Computed values

1. CsNdHgTe3 [Cmcm]: r2SCAN+rVV10 energy separation between the two highest valence bands 0.09 eV
2. BaSnN2 [I-42d]: DFT (r2SCAN) energy separation between the two highest valence bands 0.22 eV
3. Na2Ge3P3 [C2/m]: DFT (r2SCAN) energy separation between the two highest valence bands 0.00 eV
4. Li4PtGeO6 [C2]: DFT (r2SCAN) energy separation between the two highest valence bands 0.21 eV
5. AcZnTaO5 [C2/c]: DFT (r2SCAN) energy separation between the two highest valence bands 0.12 eV
6. La2AuGaSe5 [Cmc21]: r2SCAN+rVV10 energy separation between the two highest valence bands 0.00 eV
7. NdCuW2O8 [P-1]: DFT (r2SCAN) energy separation between the two highest valence bands 0.50 eV
8. Ba2HfS4 [P21/m]: r2SCAN+rVV10 energy separation between the two highest valence bands 0.00 eV
9. LiAgS [Fddd]: DFT (r2SCAN) energy separation between the two highest valence bands 0.35 eV
10. NaZn2AlTe4 [I-42m]: r2SCAN+rVV10 energy separation between the two highest valence bands 0.02 eV
11. CsLiInBr3 [P21/m]: r2SCAN+rVV10 energy separation between the two highest valence bands 0.31 eV
12. Nd2H2I3Br [P3m1]: r2SCAN+rVV10 energy separation between the two highest valence bands 0.17 eV
13. MgCuP [F-43m]: DFT (r2SCAN) energy separation between the two highest valence bands 0.00 eV
14. Tb3NS3 [Pnma]: DFT (r2SCAN) energy separation between the two highest valence bands 0.00 eV
15. K2BiPaO6 [Fm-3m]: DFT (r2SCAN) energy separation between the two highest valence bands 0.00 eV
16. Ba3Br2F4 [I4/mmm]: DFT (r2SCAN) energy separation between the two highest valence bands 0.00 eV
17. C18H10Cl2N2O2 [P-1]: r2SCAN+rVV10 energy separation between the two highest valence bands 1.37 eV
18. hexagonal perovskite Ba3MgSb2O9: DFT (r2SCAN) energy separation between the two highest valence bands 0.00 eV
19. SnGe3Br8 [R-3m]: r2SCAN+rVV10 energy separation between the two highest valence bands 0.32 eV
20. Rb2CeBr2Cl4 [I4/mmm]: r2SCAN+rVV10 energy separation between the two highest valence bands 0.00 eV
21. LiLa4AuO8 [Cmmm]: DFT (r2SCAN) energy separation between the two highest valence bands 0.11 eV
22. LiScMo2O8 [P-3m1]: DFT (r2SCAN) energy separation between the two highest valence bands 0.02 eV
23. Mg2AuAlSe4 [I-42m]: r2SCAN+rVV10 energy separation between the two highest valence bands 0.12 eV
24. NaHoCr2O8 [I-4m2]: DFT (r2SCAN) energy separation between the two highest valence bands 0.08 eV
25. RbIn4I5 [I4/m]: r2SCAN+rVV10 energy separation between the two highest valence bands 0.31 eV
26. C4H14Ga2N2Se5 [C2/c]: r2SCAN+rVV10 energy separation between the two highest valence bands 0.04 eV
27. C11H9N3O4 [P21/m]: r2SCAN+rVV10 energy separation between the two highest valence bands 0.00 eV
28. RbCdScS3 [P21/m]: r2SCAN+rVV10 energy separation between the two highest valence bands 0.00 eV
29. C13H13BrO3S [P-1]: r2SCAN+rVV10 energy separation between the two highest valence bands 0.00 eV
30. BiCuZrS4 [Imma]: DFT (r2SCAN) energy separation between the two highest valence bands 0.00 eV
31. BaBi2Nb2O9 (BBN) [Cmc21]: DFT (r2SCAN) energy separation between the two highest valence bands 0.00 eV
32. KNa(OH)2 [I4/mcm]: DFT (r2SCAN) energy separation between the two highest valence bands 0.09 eV